When AsTeSe2 [P1] is calculated with HSE06 with spin–orbit coupling, the undoped carriers of each sign (600 K) is 2.1e+14 per cm³. When AlAsS3 [C2/m] is calculated with HSE06 with spin–orbit coupling, the undoped carriers of each sign (900 K) is 1.3e+15 per cm³. We ran HSE06 with spin–orbit coupling on Cu₂CdGeSe₂S₂ [Fmm2, #42] and found that its undoped carriers of each sign (600 K) is 2e+14 per cm³ and its undoped carriers of each sign (900 K) is 2.1e+16 per cm³. We ran HSE06 with spin–orbit coupling on Ca₃TeSe₂ [P3̄m1, #164] and found that its undoped carriers of each sign (900 K) is 2.1e+14 per cm³. When the strontium magnesium arsenide Sr₂Mg₂As₃ [C2/m, #12] is calculated with r2SCAN with spin–orbit coupling (remark: The undoped crystal's own electrons and holes change the coefficient by 10 μV/K or more up to 10¹⁸ per cm³ at 600 K and up to 10¹⁹ at 900 K, and the second set's often at heavier doping and lower temperature too. Those values hang on the gap, and on giving electrons and holes the same relaxation time. r2SCAN usually makes a gap too narrow. HSE06 gives these bands a gap of 1.00 eV), the undoped carriers of each sign (300 K) is 3.9e+13 per cm³. When ZnInGaO4 [R3m] is calculated with r2SCAN with spin–orbit coupling, the undoped carriers of each sign (900 K) is 1.6e+15 per cm³. We ran r2SCAN with spin–orbit coupling on Ag₂SiS₃ [P2₁/c, #14] and found that its undoped carriers of each sign (900 K) is 1.1e+15 per cm³. We ran HSE06 with spin–orbit coupling on B₆C [R3̄m, #166] and found that its undoped carriers of each sign (300 K) is 3.9e+18 per cm³, its undoped carriers of each sign (600 K) is 3.7e+19 per cm³ and its undoped carriers of each sign (900 K) is 9.4e+19 per cm³.